Al5 Ir3 Rh1 (space group Imm2, no. 44) | MACE-MPA-0 (machine-learned potential) | bulk modulus 188 GPa
Fe2 Mn4 Pb1 Si1 (space group P4̄m2, no. 115) | SevenNet-l3i5 (machine-learned potential) (remark: doubtful: it relaxed to a cell whose proportions differ from the given one's by over 8%) | bulk modulus 152 GPa
Fe3 Ir13 (space group Amm2, no. 38) | PBEsol | bulk modulus 319 GPa
γ-lead tetragermanate | r2SCAN | bulk modulus 119 GPa
Fe2 In1 Ti1 (space group P4/mmm, no. 123) | r2SCAN (remark: doubtful: it relaxed to a cell whose proportions differ from the given one's by over 8%) | bulk modulus 106 GPa
Sr6SiGeO2 (space group P4/mmm) | PBEsol | bulk modulus 52 GPa
hexagonal cadmium telluride | PBEsol | bulk modulus 42 GPa; vs experiment: CdTe (F-43m): bulk modulus = 42.1 GPa
Be1 Cu2 Si1 Te4 (space group I4̄2m, no. 121) | MACE-MPA-0 (machine-learned potential) | bulk modulus 55 GPa